{"formula": "CH2CH2OH(ads) → CH2CHOH(ads) + H(ads) on the Rh(111) surface", "xc": "harmonic transition-state theory on RPBE//rev-vdW-DF2", "log10(k_1/s⁻¹), forward step, T = 200 °C": 6.9, "log10(k_1/s⁻¹), forward step, T = 300 °C": 8.0, "log10(k_1/s⁻¹), forward step, T = 400 °C": 8.7, "log10 of the reverse rate constant in s⁻¹ at 300 °C, per site at unit coverages": 6.0}
{"formula": "reaction of adsorbed MoO2Cl2 with adsorbed BH2 to form adsorbed MoO2Cl and BH2Cl on Mo(321)", "xc": "harmonic transition-state theory on rev-vdW-DF2", "remark": "this method missed its lab check on barriers; only an estimate, as no saddle converged; further bonds break past the saddle", "log10 of the forward reaction rate per site in s⁻¹ at unit coverages and 200 °C": -4.0, "log10 of the forward reaction rate per site in s⁻¹ at unit coverages and 300 °C": -1.1, "log10 of the forward reaction rate per site in s⁻¹ at unit coverages and 400 °C": 1.0, "log10 of the reverse rate constant in s⁻¹ at 300 °C, per site at unit coverages": 7.0}
{"formula": "decomposition of adsorbed CH2CH to adsorbed CH2 and adsorbed CH on the Ru(0001) surface", "xc": "harmonic transition-state theory on optB88-vdW//rev-vdW-DF2", "remark": "the same calculation in rev-vdW-DF2 missed its lab check on barriers", "log10(k_1/s⁻¹), forward step, T = 200 °C": 3.5, "log10(k_1/s⁻¹), forward step, T = 300 °C": 5.3, "log10(k_1/s⁻¹), forward step, T = 400 °C": 6.5, "log10 of the reverse rate constant in s⁻¹ at 300 °C, per site at unit coverages": 1.4}
{"formula": "CHCHCHC(ads) → CCHCHC(ads) + H(ads) on the Ir(211) surface", "xc": "harmonic transition-state theory on optB88-vdW//rev-vdW-DF2", "remark": "the same calculation in rev-vdW-DF2 missed its lab check on barriers; the barrier may be far too high, as the path may not begin at the reactant's lowest pose", "log10(k_1/s⁻¹), forward step, T = 200 °C": 6.9, "log10(k_1/s⁻¹), forward step, T = 300 °C": 8.0, "log10(k_1/s⁻¹), forward step, T = 400 °C": 8.8, "log10 of the reverse rate constant in s⁻¹ at 300 °C, per site at unit coverages": 7.0}
{"formula": "SiCl2F2_ad → SiClF2_ad + Cl_ad on TiSi2(021) (C49 phase, Si termination, axes b > c > a)", "xc": "harmonic transition-state theory on RPBE//rev-vdW-DF2", "remark": "the saddle is mainly another motion than the bond's breaking; the reactant is unbound in this method, so this means little", "log10(k_1/s⁻¹), forward step, T = 200 °C": 3.2, "log10(k_1/s⁻¹), forward step, T = 300 °C": 4.7, "log10(k_1/s⁻¹), forward step, T = 400 °C": 5.8}
{"formula": "reaction Ti(N(CH3)2)2Cl* + Al(CH3)3Cl* → Ti(N(CH3)2)2(CH3)Cl* + Al(CH3)2Cl* on Al-terminated γ-TiAl(110)", "xc": "harmonic transition-state theory on rev-vdW-DF2", "remark": "this method missed its lab check on barriers; a lower minimum lies just before the saddle; only an estimate, as no saddle converged", "log10 of the forward reaction rate per site in s⁻¹ at unit coverages and 200 °C": -3.3, "log10 of the forward reaction rate per site in s⁻¹ at unit coverages and 300 °C": -0.6, "log10 of the forward reaction rate per site in s⁻¹ at unit coverages and 400 °C": 1.3}
{"formula": "reaction Rh(CH2CHCH2)* → Rh* + CH2CHCH2* on Si-terminated MnP-type RhSi(011) (axes b < a < c)", "xc": "harmonic transition-state theory on optB88-vdW//rev-vdW-DF2", "remark": "the same calculation in rev-vdW-DF2 missed its lab check on barriers; no saddle was found on the path", "log10(k_1/s⁻¹), forward step, T = 200 °C": 2.4, "log10(k_1/s⁻¹), forward step, T = 300 °C": 4.2, "log10(k_1/s⁻¹), forward step, T = 400 °C": 5.5, "log10 of the reverse rate constant in s⁻¹ at 300 °C, per site at unit coverages": 10.5}
{"formula": "CNH2* ⟶ CNH* + H* at the Ni-terminated (100) facet of δ-phase Ni2Si (lattice constants b < a < c)", "xc": "harmonic transition-state theory on r2SCAN+rVV10//rev-vdW-DF2", "remark": "the same calculation in rev-vdW-DF2 missed its lab check on barriers", "log10(k_1/s⁻¹), forward step, T = 200 °C": 2.5, "log10(k_1/s⁻¹), forward step, T = 300 °C": 4.5, "log10(k_1/s⁻¹), forward step, T = 400 °C": 6.0, "log10 of the reverse rate constant in s⁻¹ at 300 °C, per site at unit coverages": 0.8}